Calculated properties

an O vacancy near the interface of amorphous Al2O3 on amorphous InGaZnO4, 3.1 Å into the amorphous Al2O3 from interface 2, at a site bonded to 3 Al | DFT-HSE06 (remark: one site in one model; one charge is only metastable; not converged with the cell's size; a lower structure may be missing; this method missed its lab check) | (+2/+1) charge transition level above the VBM of amorphous InGaZnO4 4.20 eV | depth of the (+2/+1) defect level below the conduction band edge of amorphous InGaZnO4 -1.58 eV | (+2/+1) charge transition level above the VBM of amorphous Al2O3 3.96 eV | depth of the (+2/+1) defect level below the conduction band edge of amorphous Al2O3 1.48 eV | (+2/0) charge transition level above the VBM of amorphous InGaZnO4 3.87 eV | depth of the (+2/0) defect level below the conduction band edge of amorphous InGaZnO4 -1.25 eV
isolated neutral Se–Sn atom pair, lowest electronic state found, unrestricted calculation | scalar-relativistic r2SCAN (remark: spin-contaminated, so the true ground state's may differ) | Nα − Nβ at R = 0.5 Å 0.00
lone Zr ad-atom on Ni(111) | r2SCAN+rVV10 (remark: this method missed its lab check on metal adatoms) | adatom binding energy relative to the free atom (negative = bound) -6.229 eV
CH3I-adsorbed hydroxylated α-Al2O3 (0001) surface, 15.3 bridging OH groups/nm², non-dissociative adsorption, θ = 0.73 nm⁻² | ωB97M-V//r2SCAN+rVV10 (remark: not checked against measurements) | E_slab+ads − E_slab − E_ads,free -0.43 eV
the gas-phase ion-pair formation e⁻ + Al(vinyl)2 → Al(vinyl)⁺ + C2H3⁻ + e⁻ | r2SCAN-D4//ωB97X-D3(BJ) (remark: not checked against measurements) | thermodynamic threshold (T = 0 K) 9.47 eV
clean (110) facet of W, reaction Ru(tmm)(CO)3 → C7H5O3Ru* + H* (by C-H scission; Ru(tmm)(CO)3 = tricarbonyl(trimethylenemethane)ruthenium) at a full inhibitor layer of (dimethylamino)trimethylsilane (bound by SiMe3(NMe2) → SiC5H14N* + ½ H2; 2.0 per nm²), cell footprint 1.48 nm², gas pressure set to 10 Pa | transition-state theory on optB88-vdW//r2SCAN+rVV10 (remark: not checked against measurements; with estimated vibrations) | Ea(from adsorbed state, 250 °C) in the Arrhenius rate law 0.91 eV | log10 of the first-order rate constant for reaction of the adsorbed species, in s⁻¹, at 250 °C 1.5 | log10(k_rev/s⁻¹) at 250 °C 5.7 | log10 of the reaction probability per surface collision at 250 °C -12.1
zinc-blende silicon carbide, substitutional Rh impurity at the Si site, lowest-energy configuration for each charge state | DD-r2SCAN (remark: the spin is unsure; not checked against measurements) | lowest diagonal component of the elastic dipole tensor in its principal axes, for charge state -1 and a Fermi level at the valence band edge (positive if it swells the crystal) 5.0 eV | intermediate principal component of the defect elastic dipole in charge state -1, Fermi energy at the valence-band maximum, positive for a defect that expands the host 11.2 eV | elastic dipole tensor, max. principal value (q = -1, EF at VBM, > 0 for expansion) 11.2 eV
gas-phase W(OH)3⁺ production via e⁻ + W(OH)4 → W(OH)3⁺ + OH + 2e⁻ | B2GP-PLYP-D3(BJ)//ωB97X-D3(BJ) (remark: not checked against measurements) | thermodynamic threshold (T = 0 K) 10.68 eV